Simulation summary

PBE predicts that a neutral oxygen interstitial in Re₇B₃ (space group P6₃mc, hexagonal) (40-atom cell) has a D(E) averaged from about 0.4 eV below to about 0.4 eV above E_F of 0.511 states/eV per atom.
rev-vdW-DF2 predicts that BiPbP₁₂ (space group P-1, triclinic) has a D(E) averaged from about 0.4 eV below to about 0.4 eV above E_F of 0.355 states/eV per atom.
r²SCAN+D3(BJ) gives neutral interstitial phosphorus in ordered RuP₀.₅Sb₀.₅ (space group Pmn2₁, orthorhombic) (32-atom cell) a D(E) averaged from about 0.4 eV below to about 0.4 eV above E_F of 0.454 states/eV per atom.
rev-vdW-DF2 gives a tin substitutional on aluminum (site 2 of 2) in ordered Al₀.₇₅In₀.₂₅ (space group I4/mmm, tetragonal) (1 in 24) a D(E) averaged from about 0.4 eV below to about 0.4 eV above E_F of 0.458 states/eV per atom.
PBEsol gives Ta₂V (space group I4/mmm, tetragonal) a D(E) averaged from about 0.4 eV below to about 0.4 eV above E_F of 1.391 states/eV per atom.
vdW-DF-cx gives TiTaNbC3 (space group Imm2) a D(E) averaged from about 0.4 eV below to about 0.4 eV above E_F of 0.313 states/eV per atom.
r²SCAN+D3(BJ)-ATM gives Mo3Al8 (space group C2/m) a D(E) averaged from about 0.4 eV below to about 0.4 eV above E_F of 0.161 states/eV per atom.
r2SCAN gives a neutral phosphorus antisite on the yttrium site (site 3 of 3) in Y₃Sc₂InP₆ (space group P3m1, trigonal) (48-atom cell) a D(E) averaged from about 0.4 eV below to about 0.4 eV above E_F of 0.167 states/eV per atom.